| formula | symmetry | theory | remark | energy of mixing from YMn2Al2C and YFe2Al2C in the P4/mmm structure [meV/atom] |
|---|---|---|---|---|
| YMnFeAl$_2$C | Pmmm | AM05 | doubtful: it includes the strain energy of another functional's geometry | 8.267 |